[DFT (LDA)] Al2Si2O7 in C2/m: mean electron effective mass = 0.43 electron masses
[DFT-PBEsol] IrCo2Ag in R-3m: lowest optical phonon at the zone centre (negative if imaginary) = 40.62 cm⁻¹